Simulation summary

* ReMoS4, nanosheet: r²SCAN work function 4.5 eV
* AlGaNAs (P3m1), lattice fixed to that of GaAlNP: PBEsol density of states within about 0.2 eV of the Fermi level 0.096 states/eV per atom
* PdAs2 (I4/mmm), +1.2% isotropic strain within the (001) plane: LDA (VWN) density of states within about 0.2 eV of the Fermi level 0.409 states/eV per atom, mean Fermi velocity 7.936 10⁵ m/s
* MoHfO5 (C2/m): r²SCAN (remark: without LO-TO splitting) highest zone-center phonon 978 cm-1
* Ti2MgCaP4 (P4/mmm): MACE-MPA-0 (machine-learned potential) shear modulus (Hill average) 47.72 GPa, Young's modulus (Hill average) 120.0 GPa, elastic constant C11 183.3 GPa, elastic constant C12 24.56 GPa, elastic constant C13 36.72 GPa, elastic constant C33 178.1 GPa
* ordered Ba0.75Sr0.25O (Pm-3m), uniaxially strained by +3% along [001]: rigid-ion Morse (force field) volume 20 Å³/atom
* HfSe2, nanosheet: HSE06 electron affinity 4.8 eV
* IrRu3O8 (Cmmm), -2% isotropic strain within the (010) plane: GFN1-xTB (tight binding) volume 11 Å³/atom
* MgAl2 (Fd-3m), +1.5% biaxial strain in the (001) plane, other dimensions held: SCAN density of states within about 0.2 eV of the Fermi level 0.338 states/eV per atom, energy relative to the unstrained cell 3.544 meV/atom, mean in-plane stress, positive in tension 2.043 GPa
* ordered Hf0.75Ti0.25S2 (P-4m2): PBE density 5.806 g/cm³, mean distance to the nearest neighbour 2.506 Å, lattice constant a 4.344 Å, lattice constant c 12.72 Å, mean distance from the S site to its 2 nearest neighbours 2.506 Å
* GaIn3Se3S (P3m1), -0.8% isotropic strain within the (0001) plane: PBE+D3(BJ) (remark: without LO-TO splitting) highest zone-center phonon 282 cm-1
* PbWSe4 (I41/a): PBEsol bulk modulus 36 GPa
* cubic ZnRbF3, +1.5% isotropic strain within the (111) plane: PBE energy relative to the unstrained cell 2.529 meV/atom, mean in-plane stress, positive in tension 1.819 GPa
* SnZr2Ba3O9 (Cmmm): PBE calculated band gap 3.6 eV
* SnNiAg2 (Fm-3m): LDA (remark: doubtful: it includes the strain energy of another functional's geometry) formation energy 0.3 eV/atom
* Ba8NBi4F (C2/m), +1% uniaxial strain along [001]: AM05 energy relative to the unstrained cell 0.653 meV/atom, uniaxial stress, positive in tension 0.543 GPa
* Ta3HfO8 (P4/mmm): PBE lowest optical phonon at the zone centre (negative if imaginary) -176.3 cm⁻¹
* BiSbS3 (Pnma), lattice fixed to that of BiSbSe3: r²SCAN+rVV10 calculated band gap 1.6 eV
* MnMgSSe (Pmm2): PET-OMat-S (machine-learned potential) (remark: not the ground state) volume 24 Å³/atom
* GaB3N3As (Cm): LDA calculated band gap 0.3 eV
* zinc-blende AlP: PBE static dielectric constant 10 [experimental value: static permittivity = 9.8 (zincblende)]
* AlGa2In2P5 (R3m), under an applied pressure of 0.5 GPa: MACE-MPA-0 (machine-learned potential) volume 23 Å³/atom
* GaInScN3 (C2/m): LDA calculated band gap 1.5 eV
* In3Au2Sb (R3m), -0.75% isotropic strain within the (0001) plane: SCAN density of states within about 0.2 eV of the Fermi level 0.331 states/eV per atom
* CdS (P63mc): BLYP+D3 electron effective mass 0.12 m_e [experimental value: CdS (phase not stated): electron mass = 0.2 m_e (isotropic)]
* Al2NP (Cm): PBEsol+D3 lowest optical phonon at the zone centre (negative if imaginary) 104.0 cm⁻¹
* ReBC (P63mc): optB86b-vdW (remark: doubtful: it includes the strain energy of another functional's geometry) formation energy 0.2 eV/atom
* Pb6O (P-31c), -2% isotropic strain within the (0001) plane: PBEsol (remark: doubtful) energy relative to the unstrained cell 3.909 meV/atom
* FeLiK2H6 (P4/mmm): PBE volume 12 Å³/atom
* PtHfSi (F-43m): HSE06 calculated band gap 1.7 eV
* ZnNa2Ge (Cmcm), shear strain of +3.6% between the [010] and [100] directions: PBE (remark: doubtful) density of states within about 0.2 eV of the Fermi level 0.084 states/eV per atom
* TiN, uniaxially strained by +2% along [001], zero transverse strain: PW91 density of states within about 0.2 eV of the Fermi level 0.442 states/eV per atom, mean Fermi velocity 6.761 10⁵ m/s, energy relative to the unstrained cell 6.202 meV/atom, uniaxial stress, positive in tension 10.21 GPa